a shorted capacitor of wurtzite Al0.67Sc0.33N (0001) between Mo(110) electrodes (8 cation planes thick, ordered alloy with zigzag chains of the rarer cation, at +1% biaxial strain, bcc Mo strained to fit the film, abrupt single-domain model) was studied in r²SCAN+rVV10 (remark: the same calculation in HSE06 missed its lab check), where its electron barrier Φ_e at the interface with negative bound polarization charge equals 0.93 eV, its Φ_n (P pointing toward the interface) equals 1.25 eV, its hole Schottky barrier height with polarization pointing away from the interface equals 2.19 eV and its Φ_p (P pointing toward the interface) equals 1.87 eV. iridium monosilicide(001) in Pnma (MnP-type structure (b < a < c), 18.8 Å slab relaxed in a 1×1 cell, cleaved between atomic planes 0.79 Å apart, Si-terminated on both sides, outermost Si atom) was studied in r2SCAN (remark: r2SCAN probably overstates the clean faces' magnetism), where its outward displacement from the ideal bulk position equals -0.20 Å, its displacement parallel to the surface from the ideal bulk site equals 0.20 Å, its QTAIM atomic charge equals 1.00 e and its shortest Si-Ir interatomic distance equals 2.394 Å. W_Hf in HZO in Pc (polar orthorhombic phase, Hf and Zr in alternate (001) planes, charge -2, spin 1, about C1 symmetry, nucleus: O with 1 Hf at 2.10 Å, 1 W at 2.10 Å and 2 Zr at 2.14 to 2.20 Å, 2.1 Å from the atom with the most spin) was studied in DD-PBE0 on HSE06 geometries (remark: this charge is never the stable one), where its isotropic hyperfine parameter a for ¹⁷O equals 1.02 MHz, its ¹⁷O anisotropic HFCC A_aniso (A∥ = A_iso + 2A_aniso) equals 2.28 MHz, its quadrupolar coupling constant χ of oxygen-17 equals -1.37 MHz and its atomic spin population (Voronoi partitioning) equals 0.050 electrons. Within r²SCAN+rVV10, the band of the bend of OH bonded to Si (mixed with the Si-O stretch of OH bonded to Si; motion of the slab's own bonds; the higher in wavenumber of 2 such; 2 modes per cell) at the reacting site before the step O-SiMe3* + HfCl4 → O-HfCl3* + SiMe3Cl (earlier: SiMe3(NMe2) binds at O-H and loses NMe2 as HNMe2) on Q³ α-cristobalite SiO₂(101) surface (4.9 SiOH nm⁻²) (computational cell 1.6 nm² in area) is found to have a contribution of the assigned motion to the band of 45 %. Within r²SCAN with half a core hole, the mean spectrum of 64 random O atoms in amorphous 1:2:1 indium-gallium-zinc oxide (1 eV-broadened spectrum of the pristine material, energy-calibrated to the exp. ZnO peak) (remark: such values missed their lab check; a learned potential made the glass) is found to have an O K-edge onset energy (σ = 0.25 Mb) of 532.14 eV, a normalized first moment of the O K-edge XAS spectrum over 528–548 eV of 538.96 eV and an E_peak of the O K-edge absorption (single peak) of 537.7 eV. the reaction Ir(EtCp)(chd)* → Ir(cyclo[CH2CHCHCHCHCH])(EtCp)* + H* on Ir(211) precovered with 7.7 O per nm² (1.82 nm² cell, chd: 1,3-cyclohexadiene) was studied in harmonic transition-state theory on rev-vdW-DF2 (remark: this method missed its lab check on clean surfaces' barriers; an adsorbate's ring lies on the surface, and has nearly left its metal; a lower path may have been missed; may be too fast, as any rise to the separated fragments isn't counted), where its base-10 logarithm of the forward reaction rate constant in s⁻¹ at 200 °C equals 12.2, its base-10 logarithm of the forward reaction rate constant in s⁻¹ at 300 °C equals 12.4 and its base-10 logarithm of the forward reaction rate constant in s⁻¹ at 400 °C equals 12.5. Within r²SCAN+rVV10, the etch step (*Sb)2(*SbBr)GaBr → the surface without it + GaBr(g) (GaBr leaving; once the site has reacted with 1 Br2) on adsorbate-free GaSb(110) (periodic surface cell, 1.58 nm² in area) (remark: it's only for a move to another site; the saddle may be that of another motion) is found to have a q_TS(Ga) of the reacting atom (Bader) of 0.51 e. Within PBEsol ΔSCF on r²SCAN+rVV10 geometries, a C atom (bonded to 3 H and C; 2.0 Å above the adsorbate-free surface's top heavy atom; one of 7 alike) of intact adsorbed Ti(OiPr)4 on bare β-Si3N4(0001) (coverage 0.67 per nm²) (remark: its lab check passed, but had no case like this; the surface is metastable, as it has a lower form) is found to have a C 1s binding energy (referenced to the vacuum level of the adsorbate-free surface, calibrated to one measured line) of 290.48 eV. Rh(acac)(CO)₂ coadsorbed with preadsorbed B (11.2 per nm²) on Rh(211) (1.78 nm² cell, acac: acetylacetonate) was studied in r²SCAN+rVV10//rev-vdW-DF2 (remark: the same calculation in rev-vdW-DF2 missed its lab check on clean surfaces; the surface itself rearranges; the slab's lower magnetic state isn't used), where its chemisorption or physisorption energy (negative if bound) equals -3.86 eV. Within LAK on r²SCAN geometries, an In atom (bonded to 6 O; 3.89 Å from the defect) at an O vacancy (charge 0; the missing O was bonded to 1 In and 3 Zn; nearest metals Zn at 1.5 Å, In at 1.9 Å, Zn at 2.3 Å, Zn at 2.5 Å and Zn at 3.7 Å) in amorphous 2:1:2 indium-gallium-zinc oxide (remark: such values missed their lab check, which had only other elements; a learned potential made the glass; the sign means little, as η is near 1) is found to have a C_Q(¹¹⁵In) of 129 MHz. The (Y_Ti–Y_Ti) defect complex in anatase titanium dioxide (charge -1, spin 1/2, about C1 symmetry, nucleus: O with 3 Ti at 1.91 to 1.99 Å, 2.6 Å from the atom with the most spin) was studied in DD-PBE0 on HSE06 geometries, where its isotropic hyperfine parameter a for ¹⁷O equals -12.2 MHz, its ¹⁷O anisotropic HFCC A_aniso (A∥ = A_iso + 2A_aniso) equals -9.00 MHz and its atomic spin population (Voronoi partitioning) equals 0.052 electrons. In on Hf's site in Hf in P63/mmc was studied in r2SCAN, where its μ(In) equals 0 Bohr magnetons, its relaxation volume ΔV_rel equals -1.4 Å^3 and its shortest In-Hf interatomic distance equals 3.13 Å. Within RPBE//rev-vdW-DF2, the reaction cyclo[CH2CH2CH2CHCH]* → cyclo[CH2CH2CHCHCH]* + H* on Hf/N-terminated HfN(100) is found to have an activation energy (E_a) relative to the adsorbed reactant state of 0.91 eV and an apparent activation energy relative to the gas-phase reactant of 0.76 eV. the transition state of the gas-phase protolysis SiH3F + H2 → SiH4 + HF (singlet path) was studied in ωB97X-D3(BJ), where its Si···F separation in the bond undergoing cleavage equals 1.95 Å, its Mayer bond order for the Si-F bond being cleaved equals 0.51, its length of the breaking H–H bond equals 0.97 Å, its MBO of the breaking H–H bond equals 0.44, its forming Si–H bond length equals 1.70 Å and its Mayer bond index for the forming Si-H bond equals 0.50. Within r2SCAN, an O atom (bonded to 1 In and 2 Ga; 2.63 Å from the defect) at interstitial H (charge +1; as a hydroxyl; nearest metals Ga at 2.3 Å, Ga at 2.5 Å, Ga at 2.5 Å, Ga at 2.7 Å and Ga at 3.2 Å) in amorphous In-Ga mixed oxide with a molar In-to-Ga ratio of 1:5 (remark: such values missed their lab check; a learned potential made the glass) is found to have a ¹⁷O quadrupolar coupling constant C_Q of 5.60 MHz and a quadrupolar asymmetry of 0.25. In_Zn in zinc selenide (1×10²⁰ cm⁻³ of defects in the +1 charge state, neglecting phonon-carrier scattering) was studied in HSE06 (partly with r²SCAN force constants) + T-matrix and Boltzmann transport (remark: the same calculation in r2SCAN missed its lab check on dopants that give free carriers), where its lattice thermal conductivity at 300 K with defect scattering from the mass difference only equals 15.7 W/m·K. wurtzite GaN co-doped with Ca (8.33% of cation sites) and Nb (4.17% of cation sites) (fully relaxed, single Ga₄₂Ca₄Nb₂N₄₈ SQS) was studied in LDA (remark: the same calculation in r2SCAN+rVV10 missed its lab check), where its in-plane optical dielectric constant (perpendicular to c) equals 6.01 and its high-frequency relative permittivity ε_∞ along c equals 6.19. initially bare GaAs(110), after adsorbing 0.7 HBr per nm² (1.35 nm² cell) was studied in r²SCAN+rVV10, where its mean Bader charge of added H bonded to 1 As equals -0.20 e and its mean H-As bond length for added H bonded to 1 As equals 1.509 Å. The reaction Al(CH3)3(g) → Al(CH3)2* + CH3* (dissociative adsorption) at the two atoms of one dimer (bare Si and bare Si) on otherwise H-covered 3C-SiC(001)-2×1 (1.52 nm² cell) was studied in r²SCAN+rVV10, where its formed Al-Si bond length in the final state (FS) equals 2.50 Å and its formed C-Si bond length in the final state (FS) equals 1.89 Å. Within r2SCAN, an extra Rh atom in amorphous LaAlO3 (charge -1, mean over cells' lowest sites) (remark: a learned potential made the glass) is found to have an electrons lost by Rh according to Bader charge analysis of -0.63 e and a net spin magnetization of 0.0 Bohr magnetons. An ordered monolayer of the phosphonic acid C8H19O3P (R-PO(OH)2 → RPO3* + H2, R = octyl) on clean Pt(111) was studied in optB88-vdW on rev-vdW-DF2 geometries (remark: this kind of calculation missed its lab check), where its SAM packing density with the lowest energy per adsorbate (3.75 vs 4.28 vs 5) equals 4.28 molecules/nm². Sb migration by the vacancy mechanism in Ta2C in P-3m1 (on Ta's site, paired with a vacancy of Ta, rich limits set by the pure elements or spontaneous vacancies, ignoring other compounds) was studied in RPBE on r²SCAN geometries (remark: the same calculation in r2SCAN missed its lab check; diffusion in real samples may be far faster), where its activation energy of diffusion with equilibrium vacancies, Ta-rich equals 8.11 eV and its activation energy of diffusion with equilibrium vacancies, C-rich equals 7.12 eV. The reaction C2H5* + H* → C2H6(g) (recombinative desorption) at two top atoms that face each other across a trough (In-C2H5 and As-H) on InAs (110) surface, otherwise clean (slab model with a 1.57 nm² lateral cell) was studied in ωB97M-V//r²SCAN+rVV10 (remark: r2SCAN+rVV10 missed its lab check on barriers), where its ΔE‡ equals 1.22 eV and its reverse activation energy from the adsorbed products equals 2.32 eV. Within r²SCAN+rVV10, a 4-atom tin nucleus on clean WC(0001) (W-terminated) (lowest-energy geometry found, no chemical reaction with the support) (remark: this method missed its lab check; a larger cell may hold a lower, longer shape) is found to have an E_b/n relative to isolated adatoms (positive = attractive) of 0.46 eV, a detachment energy of one atom to an isolated adatom of 0.50 eV, an E_b = (E_slab + n E_atom − E_cluster/slab)/n of 4.66 eV and an energy required to break up into separate 2- and 2-atom clusters on the surface of 0.57 eV.